Within HSE06, ordered Sn0.5Ge0.25Si0.25 (I-42d) (temperature: 900) is found to have a lattice thermal conductivity along the most conductive direction at 900 K from the Boltzmann transport equation with HSE06 of 15.26 W/m-K, an isotropic average of κl at 900 K in the absence of isotopic disorder (HSE06 Boltzmann transport calculation) of 15.27 W/m-K, a proportion of heat-carrying phonon scattering due to 4-phonon interactions at 900 K (Peierls-Boltzmann equation, HSE06 hybrid functional) of 43.5 %, a MFP below which phonons contribute 50% of κ_lat at 900 K (HSE06, BTE) of 476.7 nm, an a-axis lattice thermal conductivity at 900 K (BTE, HSE06) of 15.26 W/m-K and a HSE06-BTE κl ∥ b at 900 K of 15.26 W/m-K.